Simulation summary

KCaBi in #129, start: HSE06 | GW (G₀W₀@HSE06) | theoretical energy band gap: 1.96 eV
Gd2UO5 in R-3m | DFT (r2SCAN) | theoretical energy band gap: 0.48 eV
KAl(CO₃)₂ in #148 | r2SCAN+rVV10 | theoretical energy band gap: 5.44 eV
Ba₁₂Ni₂Sn₅ in #174 | DFT (r2SCAN) | theoretical energy band gap: 0.00 eV